Calculated properties

formula	system	theory	remark	result
H2 on amorphous HfO2 (6.7 F per nm²)	coverage 0.84 per nm², intact	rev-vdW-DF2//r2SCAN+rVV10	not checked against measurements; one small patch, and a learned potential made the glass; the surface is metastable, as it has a lower form	adsorption energy (negative if bound) -0.14 eV
Co(CO)3(NO)(ads) on (Co,Si)-terminated CoSi(100) with N(CH3)2(ads) already present at 2.6 nm⁻²	1.17 nm² cell	r2SCAN+rVV10//rev-vdW-DF2	the same calculation in rev-vdW-DF2 missed its lab check on clean surfaces; a pose with a barely broken bond is lower; an adsorbed state may be short-lived; it may split as it lands; the slab's lower magnetic state isn't used	adsorption energy E_ads (negative = bound) -2.46 eV
CH3 adsorbed on Si-terminated PtSi(011) (axes b < a < c) precovered with 3.8 CH3 per nm²	1.58 nm² cell	rev-vdW-DF2	this method missed its lab check on clean surfaces	adsorption energy E_ads (negative = bound) -2.93 eV; weakening of adsorption relative to the clean surface (positive if weaker) 0.10 eV
SiF3N(CH3)2 adsorbed on Co/Si-terminated CoSi2(110)	-	optB88-vdW//rev-vdW-DF2	the same calculation in rev-vdW-DF2 missed its lab check	adsorption energy E_ads (negative = bound) -0.69 eV; formation energy referenced to gas-phase CH4, NH3, SiH4, HF and H2 -3.47 eV
HCOOH adsorbed on Ru(10-15) precovered with 1.8 PhEt per nm²	1.69 nm² cell, PhEt: ethylbenzene	optB88-vdW//rev-vdW-DF2	the same calculation in rev-vdW-DF2 missed its lab check on clean surfaces; an adsorbed state may be short-lived	adsorption energy E_ads (negative = bound) -1.27 eV
Sn(NMe2)4 adsorbed on bare wurtzite ZnO(10-10)	coverage 0.75 per nm², intact	HSE06-D3//r2SCAN+rVV10	not checked against measurements	adsorption energy (negative if bound) -3.51 eV
WCl5 adsorbate on Si–CH3-functionalized α-cristobalite SiO2(101) (Si–CH3: 4.9 nm⁻²)	coverage 0.61 per nm², intact	RPBE-D3//r2SCAN+rVV10	not checked against measurements; at best metastable, as a reacted form is lower in r2SCAN+rVV10	adsorption energy (negative if bound) -0.44 eV
BH3 adsorbed on Rh(211) precovered with 1.7 acac per nm²	1.78 nm² cell, acac: acetylacetonate	optB88-vdW//rev-vdW-DF2	the same calculation in rev-vdW-DF2 missed its lab check on clean surfaces	adsorption energy E_ads (negative = bound) -2.50 eV